DFT results

We ran revTPSS on Ti2Rh in I4/mmm (-2% [001] uniaxial strain) and found that its average volume per atom is 14.8 Å3/atom.